Simulation summary

## Zr2PbN(10-10) surface in P63/mmc
r2SCAN meta-GGA results
E_vac − E_F: 3.27 eV

## NaGaTe2 in I4/mcm
strained cells' levels (r²SCAN, without spin-orbit coupling) results
deformation potential constant E_1 for electrons: 1.4 eV

## Ga2GeO5 in P-1
a fit to the RPA's screening (on r²SCAN's bands) results
screening wave vector: 1.45 Å⁻¹

## Li4ZrO4 in Cmcm
r²SCAN, quasi-harmonic to first order results
r²SCAN orientation-averaged coefficient of linear thermal expansion at 300 K: 15.6 ppm/°C
mean α_L (r²SCAN, 300–1000 K): 19.5 ppm/°C
average Grüneisen parameter at 300 K (r2SCAN): 1.16
α_V B_T (300 K, r²SCAN): 3.26 MPa/K

## Mg3Al4O9 in Cmm2
r²SCAN with the gap of HSE06, with independent particles results
k_film(193 nm): 0.13
index of refraction of the film at 193 nm: 1.90

## Hf4AlC2 in Cmcm
r2SCAN meta-GGA results
ρ(300 K): 32.9 micro-ohm cm

## YCo2Ga3 in Cmcm
r2SCAN meta-GGA results
shear modulus μ: 52 GPa
modulus of elasticity: 136 GPa

## Zr4SiC2 in Cmcm
isotropic Eliashberg theory in r²SCAN results
superconducting critical temperature T_c from the isotropic Eliashberg equations: 0.9 K